Relaxed structures from a DFT study of Ta on Si's site at the 30° Shockley partial in Si (Fd-3m)

They can include metastable forms and reference structures, such as a clean host or a free molecule. Learned potentials proposed many of the starting structures, and made any amorphous part.

The defect in the perfect supercell (Si575Ta, charge -1), relaxed in r2SCAN:
576
Lattice="20.0042 -18.8602 0 20.0042 18.8602 0 0 0 15.3993" pbc="T T T"
Si 22.224 -15.719 -0.001
Si 22.224 -13.361 0
Si 24.447 -12.576 0.001
Si 17.781 -10.217 -0.001
Si 24.445 -10.218 0.003
Si 20.004 -9.429 -0.001
Si 26.665 -9.428 0.017
Si 13.335 -7.073 0
Si 20.007 -7.071 0
Si 8.887 -6.288 0.001
Si 15.558 -6.286 0
Si 22.23 -6.286 -0.001
Si 8.89 -3.931 0
Si 15.561 -3.928 0
Si 4.445 -3.145 0.001
Si 11.113 -3.145 0
Si 17.784 -3.142 -0.001
Si 4.444 -0.788 0
Si 11.114 -0.787 0.001
Si 17.784 -0.784 0.002
Si 6.667 -0.003 0
Si 13.336 0.001 0.001
Si 20.007 0.002 -0.001
Si 6.666 2.354 0.001
Si 13.335 2.359 0.002
Si 20.004 2.36 0.003
Si 8.89 3.135 0.004
Si 15.559 3.142 0.009
Si 22.228 3.145 0
Si 8.885 5.489 0.002
Si 15.562 5.497 0.011
Si 22.225 5.503 0.004
Si 17.779 6.294 0.008
Si 24.449 6.287 0
Si 11.124 8.635 0.032
Si 24.447 8.644 0.004
Si 17.781 8.653 0.006
Si 20.003 9.436 0.011
Si 26.671 9.428 0.001
Si 19.991 11.794 0.008
Si 26.668 11.786 0.002
Si 15.526 12.552 0.018
Si 22.217 12.573 0.006
Si 22.227 14.931 0.001
Si 13.375 9.307 0.149
Si 18.889 -15.719 1.921
Si 18.891 -13.361 1.923
Si 25.561 -13.36 1.926
Si 14.445 -12.577 1.92
Si 21.113 -12.574 1.924
Si 14.446 -10.219 1.922
Si 21.114 -10.216 1.925
Si 27.784 -10.218 1.932
Si 10.001 -9.431 1.923
Si 16.668 -9.43 1.923
Si 23.337 -9.429 1.927
Si 30.002 -9.414 1.927
Si 9.998 -7.074 1.926
Si 16.67 -7.072 1.924
Si 23.344 -7.071 1.924
Si 30.01 -7.063 1.912
Si 12.222 -6.287 1.925
Si 18.893 -6.286 1.924
Si 25.571 -6.292 1.918
Si 32.255 -6.34 1.913
Si 32.242 -3.981 1.852
Si 5.556 -3.93 1.926
Si 12.226 -3.93 1.925
Si 18.897 -3.928 1.924
Si 25.587 -3.934 1.905
Si 27.821 -3.157 1.885
Si 34.452 -3.161 1.904
Si 7.779 -3.144 1.926
Si 14.448 -3.142 1.925
Si 21.121 -3.142 1.92
Si 1.11 -0.786 1.922
Si 7.78 -0.787 1.926
Si 14.448 -0.784 1.926
Si 21.119 -0.784 1.924
Si 27.8 -0.803 1.904
Si 34.45 -0.801 1.908
Si 30.04 -0.068 1.859
Si 3.333 -0.001 1.924
Si 10.004 -0.002 1.927
Si 16.672 0.001 1.929
Si 23.344 -0.001 1.918
Si 36.671 -0.007 1.917
Si 30.021 2.309 1.892
Si 3.333 2.357 1.924
Si 10.004 2.355 1.929
Si 16.67 2.359 1.934
Si 23.34 2.357 1.923
Si 36.672 2.351 1.918
Si 5.556 3.143 1.926
Si 18.892 3.148 1.929
Si 25.564 3.14 1.917
Si 32.229 3.134 1.912
Si 12.223 3.152 1.925
Si 12.216 5.515 1.921
Si 18.89 5.508 1.933
Si 25.56 5.499 1.924
Si 32.227 5.493 1.918
Si 7.78 6.286 1.927
Si 14.451 6.269 1.943
Si 21.114 6.291 1.931
Si 27.783 6.284 1.919
Si 21.113 8.649 1.936
Si 27.782 8.642 1.924
Si 16.711 9.45 1.949
Si 23.336 9.431 1.931
Si 16.66 11.805 1.946
Si 23.331 11.789 1.932
Si 18.886 12.576 1.939
Si 25.555 12.572 1.928
Si 18.889 14.932 1.92
Si 21.113 15.716 1.924
Si 14.514 8.621 2.042
Si 20.003 -16.503 3.847
Si 22.225 -15.717 3.849
Si 15.557 -13.363 3.845
Si 22.226 -13.359 3.849
Si 17.779 -12.574 3.847
Si 11.112 -10.219 3.847
Si 17.78 -10.216 3.848
Si 13.335 -9.432 3.847
Si 20.002 -9.429 3.849
Si 13.335 -7.074 3.849
Si 20.006 -7.071 3.849
Si 26.681 -7.072 3.848
Si 15.558 -6.286 3.849
Si 22.23 -6.286 3.847
Si 28.906 -6.29 3.842
Si 15.561 -3.928 3.849
Si 22.239 -3.928 3.841
Si 28.903 -3.934 3.827
Si 35.56 -3.929 3.841
Si 31.133 -3.173 3.784
Si 17.785 -3.143 3.85
Si 24.467 -3.147 3.831
Si 4.445 -0.787 3.849
Si 24.46 -0.789 3.839
Si 31.125 -0.811 3.815
Si 37.784 -0.788 3.844
Si -0.002 -0.001 3.847
Si 20.007 0.004 3.85
Si 26.686 -0.007 3.829
Si 33.342 -0.01 3.832
Si 33.34 2.349 3.838
Si 26.678 2.351 3.838
Si 22.228 3.145 3.85
Si 28.905 3.121 3.818
Si 35.561 3.139 3.843
Si 28.898 5.485 3.834
Si 31.117 6.283 3.842
Si 17.779 15.715 3.846
Si 24.449 -12.572 3.85
Si 24.451 -10.214 3.851
Si 26.674 -9.429 3.856
Si 8.885 -6.288 3.852
Si 8.892 -3.93 3.85
Si 4.444 -3.144 3.851
Si 11.115 -3.144 3.85
Si 11.115 -0.787 3.851
Si 17.785 -0.785 3.853
Si 6.668 0 3.85
Si 13.336 0.005 3.851
Si 6.668 2.358 3.85
Si 13.334 2.364 3.852
Si 20.004 2.363 3.854
Si 8.891 3.144 3.852
Si 15.559 3.143 3.862
Si 8.89 5.502 3.854
Si 15.559 5.501 3.875
Si 22.224 5.504 3.855
Si 11.111 6.293 3.852
Si 17.781 6.293 3.862
Si 24.449 6.287 3.85
Si 11.107 8.649 3.85
Si 24.448 8.645 3.855
Si 17.793 8.651 3.88
Si 13.327 9.444 3.902
Si 20.012 9.435 3.869
Si 26.671 9.429 3.851
Si 13.329 11.797 3.894
Si 19.996 11.792 3.867
Si 26.665 11.786 3.855
Si 15.552 12.575 3.877
Si 22.22 12.574 3.86
Si 22.224 14.932 3.851
Si 32.229 -3.933 5.733
Si 30.01 -0.001 5.737
Si 18.892 -15.716 5.771
Si 18.892 -13.358 5.772
Si 25.561 -13.357 5.775
Si 14.446 -12.573 5.769
Si 21.115 -12.572 5.773
Si 14.448 -10.216 5.772
Si 21.114 -10.214 5.773
Si 27.785 -10.212 5.781
Si 10.001 -9.432 5.772
Si 16.67 -9.429 5.773
Si 23.335 -9.427 5.773
Si 30.007 -9.422 5.778
Si 10 -7.075 5.774
Si 16.671 -7.071 5.773
Si 23.343 -7.07 5.772
Si 30.006 -7.065 5.782
Si 12.224 -6.288 5.774
Si 18.894 -6.286 5.773
Si 25.567 -6.287 5.773
Si 32.23 -6.289 5.844
Si 5.558 -3.931 5.775
Si 12.226 -3.931 5.774
Si 18.9 -3.928 5.772
Si 25.567 -3.929 5.762
Si 7.78 -3.144 5.775
Si 14.449 -3.142 5.774
Si 21.124 -3.143 5.768
Si 27.79 -3.145 5.753
Si 34.451 -3.144 5.765
Si 1.111 -0.785 5.772
Si 7.78 -0.786 5.775
Si 14.448 -0.784 5.775
Si 21.122 -0.784 5.771
Si 27.788 -0.787 5.758
Si 34.451 -0.787 5.762
Si 3.333 0 5.774
Si 10.003 0 5.776
Si 16.672 0.001 5.779
Si 23.346 -0.002 5.766
Si 36.673 -0.001 5.768
Si 3.334 2.358 5.774
Si 10.002 2.359 5.777
Si 16.671 2.359 5.785
Si 23.342 2.356 5.771
Si 30.007 2.355 5.752
Si 36.674 2.357 5.769
Si 5.556 3.145 5.775
Si 12.223 3.149 5.779
Si 25.566 3.142 5.765
Si 32.229 3.142 5.761
Si 18.893 3.15 5.782
Si 12.22 5.508 5.782
Si 18.887 5.51 5.79
Si 25.561 5.499 5.772
Si 32.228 5.499 5.767
Si 7.779 6.291 5.777
Si 14.441 6.299 5.797
Si 21.113 6.291 5.783
Si 27.787 6.278 5.762
Si 21.118 8.65 5.792
Si 27.784 8.638 5.771
Si 14.442 8.661 5.824
Si 16.666 9.443 5.798
Si 23.34 9.431 5.784
Si 16.653 11.798 5.811
Si 23.323 11.789 5.79
Si 18.88 12.576 5.795
Si 25.551 12.571 5.782
Si 18.889 14.934 5.775
Si 21.113 15.717 5.775
Si 31.114 -3.118 7.637
Si 20.005 -16.5 7.696
Si 22.227 -15.715 7.698
Si 15.559 -13.357 7.694
Si 22.227 -13.357 7.698
Si 17.781 -12.57 7.696
Si 24.449 -12.569 7.699
Si 11.113 -10.217 7.697
Si 17.784 -10.213 7.698
Si 24.448 -10.211 7.697
Si 13.336 -9.431 7.697
Si 20.007 -9.428 7.7
Si 26.667 -9.425 7.702
Si 13.336 -7.073 7.699
Si 20.007 -7.07 7.698
Si 26.678 -7.066 7.703
Si 8.888 -6.289 7.7
Si 15.559 -6.286 7.698
Si 22.23 -6.286 7.698
Si 28.902 -6.281 7.708
Si 8.891 -3.932 7.7
Si 15.562 -3.928 7.698
Si 22.233 -3.928 7.695
Si 28.898 -3.922 7.68
Si 35.557 -3.918 7.7
Si 4.447 -3.145 7.699
Si 11.114 -3.146 7.699
Si 17.787 -3.143 7.698
Si 24.458 -3.145 7.691
Si 4.446 -0.787 7.698
Si 11.114 -0.788 7.699
Si 17.786 -0.786 7.701
Si 24.455 -0.787 7.692
Si 31.115 -0.769 7.666
Si 37.786 -0.782 7.694
Si 0 0.002 7.696
Si 6.668 0 7.699
Si 13.337 0.001 7.7
Si 20.009 0.001 7.698
Si 26.678 0.001 7.685
Si 33.341 0.007 7.684
Si 6.668 2.358 7.7
Si 13.334 2.359 7.703
Si 20.006 2.36 7.703
Si 26.674 2.357 7.69
Si 33.341 2.362 7.688
Si 8.89 3.146 7.701
Si 15.557 3.146 7.71
Si 22.231 3.143 7.699
Si 28.897 3.143 7.681
Si 35.563 3.147 7.692
Si 8.889 5.505 7.702
Si 15.553 5.506 7.719
Si 22.227 5.501 7.705
Si 28.895 5.499 7.69
Si 11.108 6.299 7.707
Si 17.773 6.301 7.718
Si 24.451 6.285 7.7
Si 31.118 6.286 7.693
Si 24.45 8.643 7.707
Si 11.105 8.659 7.712
Si 17.774 8.664 7.727
Si 19.999 9.439 7.715
Si 26.674 9.424 7.7
Si 13.32 9.467 7.743
Si 19.965 11.797 7.737
Si 26.67 11.783 7.702
Si 15.537 12.585 7.741
Si 22.201 12.574 7.717
Si 22.229 14.931 7.699
Si 17.779 15.72 7.699
Si 13.309 11.829 7.835
Si 18.895 -15.711 9.621
Si 18.894 -13.355 9.621
Si 25.562 -13.355 9.624
Si 14.448 -12.572 9.62
Si 21.116 -12.569 9.623
Si 14.448 -10.215 9.623
Si 21.121 -10.212 9.626
Si 27.782 -10.204 9.624
Si 10.002 -9.432 9.623
Si 16.671 -9.428 9.623
Si 23.344 -9.426 9.627
Si 29.993 -9.392 9.62
Si 10.001 -7.075 9.625
Si 16.672 -7.071 9.623
Si 23.344 -7.068 9.623
Si 30.018 -7.031 9.642
Si 12.224 -6.288 9.624
Si 18.895 -6.286 9.624
Si 25.567 -6.288 9.63
Si 5.556 -3.933 9.624
Si 12.226 -3.931 9.624
Si 18.898 -3.928 9.624
Si 25.571 -3.929 9.616
Si 32.21 -3.881 9.559
Si 7.779 -3.146 9.624
Si 14.45 -3.144 9.623
Si 21.121 -3.143 9.621
Si 27.792 -3.138 9.61
Si 34.45 -3.127 9.621
Si 1.112 -0.784 9.621
Si 7.779 -0.789 9.624
Si 14.45 -0.786 9.624
Si 21.12 -0.785 9.623
Si 27.787 -0.783 9.609
Si 34.454 -0.774 9.61
Si 3.334 0.001 9.622
Si 10.002 -0.004 9.624
Si 16.673 -0.001 9.626
Si 23.344 -0.001 9.62
Si 30.008 0.008 9.598
Si 36.677 0.009 9.617
Si 3.335 2.359 9.623
Si 10 2.353 9.624
Si 16.671 2.357 9.631
Si 23.341 2.357 9.623
Si 30.006 2.361 9.607
Si 36.677 2.364 9.618
Si 5.557 3.146 9.624
Si 12.222 3.144 9.627
Si 18.893 3.147 9.629
Si 25.565 3.141 9.619
Si 32.23 3.145 9.614
Si 12.212 5.504 9.633
Si 18.889 5.506 9.636
Si 25.561 5.498 9.624
Si 32.229 5.502 9.618
Si 7.779 6.296 9.625
Si 14.436 6.282 9.649
Si 21.114 6.289 9.63
Si 27.786 6.281 9.621
Si 14.474 8.642 9.624
Si 21.108 8.647 9.639
Si 27.785 8.639 9.625
Si 23.334 9.43 9.631
Si 23.33 11.788 9.632
Si 25.556 12.57 9.626
Si 18.9 14.936 9.621
Si 21.121 15.717 9.62
Si 16.675 9.468 9.661
Si 16.566 11.829 9.72
Si 18.827 12.579 9.668
Si 32.226 -6.211 9.812
Si 20.015 -18.845 11.546
Si 20.011 -16.491 11.546
Si 22.232 -15.709 11.548
Si 15.56 -13.357 11.546
Si 22.229 -13.352 11.548
Si 17.782 -12.57 11.547
Si 24.451 -12.568 11.548
Si 11.113 -10.218 11.548
Si 17.783 -10.213 11.548
Si 13.336 -9.431 11.548
Si 20.006 -9.428 11.549
Si 13.336 -7.073 11.549
Si 20.008 -7.07 11.549
Si 8.888 -6.289 11.55
Si 15.559 -6.286 11.549
Si 22.231 -6.285 11.549
Si 8.891 -3.931 11.549
Si 15.561 -3.929 11.549
Si 22.235 -3.928 11.546
Si 28.919 -3.927 11.521
Si 35.616 -3.877 11.537
Si 4.443 -3.148 11.549
Si 11.114 -3.145 11.549
Si 17.785 -3.143 11.549
Si 24.459 -3.146 11.543
Si 31.137 -3.114 11.494
Si 4.442 -0.791 11.548
Si 11.114 -0.788 11.549
Si 24.456 -0.788 11.544
Si 31.119 -0.771 11.522
Si 37.801 -0.762 11.542
Si 6.664 -0.007 11.549
Si 13.337 -0.001 11.549
Si 20.008 0.001 11.549
Si 26.68 -0.005 11.54
Si 33.344 0.007 11.537
Si 6.661 2.349 11.549
Si 26.676 2.353 11.544
Si 33.343 2.361 11.539
Si 8.883 3.13 11.548
Si 22.229 3.144 11.549
Si 28.9 3.134 11.542
Si 35.565 3.147 11.544
Si 8.876 5.482 11.548
Si 28.896 5.493 11.546
Si 24.449 6.286 11.55
Si 31.118 6.284 11.546
Si 11.073 8.61 11.504
Si 13.317 9.395 11.509
Si 26.671 9.427 11.55
Si 17.818 15.75 11.538
Si 24.462 -10.21 11.553
Si 26.686 -9.42 11.558
Si 26.692 -7.06 11.556
Si 28.915 -6.285 11.575
Si 17.785 -0.785 11.551
Si 13.336 2.356 11.55
Si 20.005 2.359 11.553
Si 15.558 3.143 11.555
Si 15.557 5.499 11.568
Si 22.226 5.502 11.554
Si 11.09 6.27 11.558
Si 17.776 6.293 11.562
Si 24.447 8.644 11.554
Si 17.77 8.651 11.579
Si 19.994 9.435 11.565
Si 19.987 11.793 11.565
Si 26.668 11.785 11.551
Si 22.214 12.572 11.555
Si 15.398 12.653 11.649
Si 22.224 14.929 11.55
Si 33.026 -6.423 12.112
Si 32.366 -4.163 13.2
Si 29.897 -9.387 13.425
Si 34.467 -3.124 13.433
Si 18.896 -15.711 13.471
Si 18.895 -13.355 13.473
Si 25.544 -13.377 13.474
Si 14.447 -12.575 13.471
Si 21.117 -12.57 13.474
Si 27.745 -10.267 13.499
Si 14.448 -10.217 13.473
Si 21.118 -10.213 13.474
Si 10.001 -9.432 13.473
Si 16.67 -9.429 13.473
Si 23.341 -9.427 13.475
Si 10 -7.074 13.475
Si 16.671 -7.072 13.474
Si 23.345 -7.069 13.475
Si 30.086 -7.028 13.462
Si 12.223 -6.288 13.474
Si 18.894 -6.286 13.474
Si 25.568 -6.288 13.475
Si 5.555 -3.931 13.475
Si 12.226 -3.93 13.474
Si 18.897 -3.928 13.474
Si 25.577 -3.931 13.465
Si 27.807 -3.157 13.453
Si 7.778 -3.146 13.474
Si 14.448 -3.143 13.474
Si 21.121 -3.143 13.472
Si 1.109 -0.788 13.472
Si 7.778 -0.789 13.474
Si 14.448 -0.785 13.475
Si 21.12 -0.785 13.473
Si 27.794 -0.799 13.461
Si 34.461 -0.777 13.461
Si 3.33 -0.006 13.474
Si 10.001 -0.003 13.475
Si 16.672 0.001 13.476
Si 23.344 -0.002 13.47
Si 30.019 -0.019 13.459
Si 36.681 0.007 13.466
Si 3.328 2.35 13.474
Si 30.012 2.341 13.468
Si 10 2.354 13.475
Si 16.67 2.359 13.481
Si 23.34 2.357 13.473
Si 36.679 2.361 13.469
Si 5.548 3.13 13.475
Si 12.223 3.139 13.474
Si 18.892 3.147 13.478
Si 25.564 3.14 13.47
Si 32.23 3.139 13.466
Si 12.219 5.493 13.469
Si 18.89 5.505 13.483
Si 25.561 5.498 13.474
Si 32.229 5.497 13.47
Si 7.764 6.245 13.476
Si 14.44 6.282 13.492
Si 21.114 6.29 13.48
Si 27.785 6.281 13.471
Si 14.439 8.635 13.521
Si 21.113 8.648 13.485
Si 27.783 8.64 13.475
Si 23.336 9.431 13.479
Si 16.649 9.454 13.496
Ta 12.282 10.384 13.479
Si 16.633 11.815 13.481
Si 23.33 11.788 13.479
Si 18.868 12.573 13.484
Si 25.555 12.571 13.476
Si 18.893 14.932 13.471
Si 21.113 15.714 13.476
Si 31.22 -3.329 15.214
Si 31.157 -0.918 15.323
Si 13.299 11.763 15.32
Si 20.002 -16.505 15.397
Si 15.556 -13.366 15.395
Si 17.779 -12.575 15.397
Si 11.112 -10.218 15.397
Si 13.335 -9.431 15.398
Si 26.689 -7.073 15.395
Si 28.917 -6.315 15.361
Si 28.943 -3.964 15.358
Si 22.236 -3.928 15.395
Si 35.55 -3.941 15.373
Si 24.462 -3.147 15.389
Si 24.457 -0.789 15.393
Si 37.783 -0.792 15.392
Si 26.682 -0.009 15.386
Si 33.339 -0.019 15.38
Si 26.677 2.35 15.392
Si 33.336 2.342 15.389
Si 28.901 3.133 15.389
Si 35.559 3.135 15.393
Si 28.896 5.493 15.395
Si 11.104 6.285 15.381
Si 31.117 6.284 15.395
Si 17.77 15.708 15.392
Si 20.001 18.857 15.396
